| Compound | System | Theory | Remark | Nuclear quadrupole coupling constant C_Q of ¹⁷O [MHz] |
|---|---|---|---|---|
| amorphous InGaZnO4 (cooled at 3 K/ps) | O atom (bonded to 2 In, 1 Ga and 1 Zn at 1.85 to 2.38 Å), defect-free, quenched sample 8 | r²SCAN with semicore states | such values missed their lab check; a learned potential made the glass | -1.67 |